DFT results

An isolated sheet of SnGeS3 in #14 (1L) was studied in rVV10, where its cleavage energy equals 0.4 J/m2.